Computed values

With the learned potential PET-MAD, at its own relaxed structure and not DFT's, we obtain for K2ZnAc2Te5 (Cmcm) an equilibrium volume predicted by a machine-learned interatomic potential of 39.20 Å³ per atom, a formation energy from a machine learning potential at its own optimized geometries of -1.454 eV atom⁻¹ and a MLIP energy above competing phases (MLIP-relaxed structures) of 58 meV per atom.

Calculations on BaMg2F6 (P63/mcm) with the learned potential PET-MAD, at its own relaxed structure and not DFT's yield an equilibrium volume predicted by a machine-learned interatomic potential of 14.87 Å³ per atom, a formation energy from a machine learning potential at its own optimized geometries of -3.961 eV atom⁻¹ and a MLIP energy above competing phases (MLIP-relaxed structures) of 28 meV per atom.